Computed values

InAlGaSbAs2 (C2) | PET-OMAD-S+D3(BJ) (machine-learned potential) | longitudinal speed of sound in a polycrystal 4.257 km/s | transverse speed of sound in a polycrystal 2.228 km/s | elastic Debye temperature 251.8 K
Al4As3P (P-43m) | GFN1-xTB (tight binding) | longitudinal speed of sound in a polycrystal 5.579 km/s | transverse speed of sound in a polycrystal 2.948 km/s | elastic Debye temperature 352.5 K
YInGaAlN4 (Cm) | DFT (PBEsol) | longitudinal speed of sound in a polycrystal 6.244 km/s | transverse speed of sound in a polycrystal 3.053 km/s | elastic Debye temperature 426.8 K
zinc-blende SiGe (F-43m) | DFT-LDA | longitudinal speed of sound in a polycrystal 6.394 km/s | transverse speed of sound in a polycrystal 3.861 km/s | elastic Debye temperature 460.1 K
SnPb2Mg3Se6 (C2/m) | DFT (PBE) | longitudinal speed of sound in a polycrystal 3.923 km/s | transverse speed of sound in a polycrystal 2.182 km/s | elastic Debye temperature 247.0 K
Li2AlInSe4 (I-4) | DFT (PBEsol) | longitudinal speed of sound in a polycrystal 3.748 km/s | transverse speed of sound in a polycrystal 1.918 km/s | elastic Debye temperature 220.3 K
rock-salt HfN (Fm-3m) | CHGNet 0.3.0 (machine-learned potential) | longitudinal speed of sound in a polycrystal 4.738 km/s | transverse speed of sound in a polycrystal 1.810 km/s | elastic Debye temperature 269.8 K [expt.: Debye temperature = 291 K (NaCl type, 298 K, diffraction, X-ray Debye-Waller factors)]
Sc2ZnO4 spinel | MACE-MPA-0 (machine-learned potential) | longitudinal speed of sound in a polycrystal 7.691 km/s | transverse speed of sound in a polycrystal 4.060 km/s | elastic Debye temperature 586.2 K
ordered In0.3Ga0.5Al0.2Sb (Pm) | PET-OMAD-S (machine-learned potential) | longitudinal speed of sound in a polycrystal 3.826 km/s | transverse speed of sound in a polycrystal 2.117 km/s | elastic Debye temperature 225.0 K
Sc3InGa2N6 (R3) | r2SCAN+D3(BJ) | longitudinal speed of sound in a polycrystal 6.896 km/s | transverse speed of sound in a polycrystal 3.444 km/s | elastic Debye temperature 485.2 K
ordered Sn0.75Si0.25C (P-43m) | PET-OMAD-S (machine-learned potential) | longitudinal speed of sound in a polycrystal 6.505 km/s | transverse speed of sound in a polycrystal 3.749 km/s | elastic Debye temperature 510.2 K
ordered Al0.25In0.75As0.25Sb0.75 (Amm2) | PET-OMAD-S (machine-learned potential) | longitudinal speed of sound in a polycrystal 3.698 km/s | transverse speed of sound in a polycrystal 2.014 km/s | elastic Debye temperature 211.9 K
AlIn3Ga2N6 (P1) | MACE-MPA-0+D3(BJ) (machine-learned potential) | longitudinal speed of sound in a polycrystal 6.058 km/s | transverse speed of sound in a polycrystal 3.306 km/s | elastic Debye temperature 465.0 K
Al3InGaP3As2 (Pm) | MACE-MPA-0 (machine-learned potential) | longitudinal speed of sound in a polycrystal 5.980 km/s | transverse speed of sound in a polycrystal 3.179 km/s | elastic Debye temperature 372.5 K
ordered Sn0.875Ge0.125 (P-43m) | DFT (PBE) | longitudinal speed of sound in a polycrystal 3.522 km/s | transverse speed of sound in a polycrystal 2.001 km/s | elastic Debye temperature 202.3 K
ordered Sc0.5Al0.25In0.25N (Cm) | DFT (PBE) | longitudinal speed of sound in a polycrystal 8.162 km/s | transverse speed of sound in a polycrystal 4.781 km/s | elastic Debye temperature 705.8 K